r2SCAN+rVV10 predicts that Cu2NiWS5 (C2) has a magnetic moment of 0.00 μB/atom.